Simulation summary

ωB97M-V/SMD//B3LYP-D4 gives the intermediate in the aqueous cleavage of the Si-C bond of Si(OH)3-CH2CH2SiH3 (a cluster model of SiC or SiCO) by HF (3 further explicit waters, etchant at 1 mol/L, associative path; at this point: adduct) a Wiberg bond index (WBI) for the Si-C bond to the departing group of 0.74, an IAO-derived charge of the silicon center of 1.81 e, a charge of the departing C atom in the intrinsic atomic orbital basis of -0.71 e and a Wiberg bond order (WBO) of the new silicon–fluorine bond of 0.45. ωB97M-V//ωB97X-D3(BJ) gives the process VOBr(g) + e⁻ → VO(g) + Br⁺(g) + 2e⁻ (remark: not checked against measurements) a thermodynamic threshold energy at 0 K of 15.54 eV.